Compound, Symmetry, Case, Method, Remark, Result
SrPdF6, Fm-3m, +3% biaxial strain in the (001) plane, PET-MAD-S 1.6 (machine-learned potential), -, lowest optical-branch frequency at the BZ center (negative for an imaginary mode) -68.10 cm^-1
Sr2PtZn, Amm2, -, DFT (PBEsol), -, DOS within ~0.2 eV of E_F 0.560 states/eV per atom; avg. Fermi velocity v_F 4.576 10⁵ m/s; G_VRH 19.45 GPa; E_Hill 49.87 GPa; ħω_p (directional average) 3.797 eV; direction-averaged ρλ 19.32 10⁻¹⁶ Ω m²
ordered BaSr0.5Ca3.5Zn, I4mm, -, PET-OMat-S (machine-learned potential), without LO-TO splitting, ω_max(Γ) 164 cm^-1
BeAl2SiN4, I-42m, -, rMGGAC, -, electron effective mass 0.37 m_0
CaHOF, R3m, "biaxial ε_∥ = -0.8%, (0001) plane", WC, -, volume per atom 13 Å3/atom
ScCo2Sn, Fm-3m, at 5 GPa, DFT (PBEsol), without LO-TO splitting, ω_max(Γ) 279 cm^-1
Cu2Ga3, P-3m1, +1.5% uniaxial strain along [0001], PET-OMAD-S (machine-learned potential), -, lowest optical-branch frequency at the BZ center (negative for an imaginary mode) 78.13 cm^-1
Sr3PdAl3Ge2, P-62m, -, DFT (PBEsol), -, lowest optical-branch frequency at the BZ center (negative for an imaginary mode) 84.74 cm^-1; basal-plane ρ_e-ph at 300 K 44.72 μΩ cm; ρ_ph(300 K) along c 132.8 μΩ cm; λ_e-ph 0.395; electronic mean free path at T = 300 K 6.057 nm